Calculated properties

crystal	symmetry	measured	functional	result
HfVN2	P-6m2, hexagonal	-	PET-OMat-S (machine-learned potential)	shear modulus (Hill average) 122.6 GPa; Young's modulus (Hill average) 319.5 GPa; elastic constant C11 461.4 GPa; elastic constant C12 144.9 GPa; elastic constant C13 175.0 GPa; elastic constant C33 539.2 GPa
Al2O3	R-3, rhombohedral	Al2O3 (corundum, R-3c): shear modulus 162 GPa; Al2O3 (phase not stated): Young's modulus 380 GPa (fibre)	r2SCAN+rVV10	shear modulus (Hill average) 142.8 GPa; Young's modulus (Hill average) 350.4 GPa; elastic constant C11 496.1 GPa; elastic constant C12 136.7 GPa; elastic constant C13 79.66 GPa
InGa2PAs2	P3m1, trigonal	-	PBE	shear modulus (Hill average) 35.03 GPa; Young's modulus (Hill average) 87.70 GPa; elastic constant C11 108.5 GPa; elastic constant C12 34.97 GPa; elastic constant C13 29.28 GPa; elastic constant C33 126.4 GPa
ordered Sn0.5Si0.5C	P3m1, trigonal	-	PET-MAD-S 1.6 (machine-learned potential)	shear modulus (Hill average) 119.3 GPa; Young's modulus (Hill average) 290.9 GPa; elastic constant C11 337.1 GPa; elastic constant C12 101.4 GPa; elastic constant C13 63.95 GPa; elastic constant C33 422.3 GPa